DFT results

Cs2PdI2Cl2 (Cmmm) by DFT-r2SCAN -> r2SCAN gap without the coupling 1.25 eV